Simulation summary

## rhombohedral In3GaAlAs5 [R3m]
DFT (PBE) results
remark: doubtful: it includes the strain energy of another functional's geometry
formation enthalpy: -0.3 eV per atom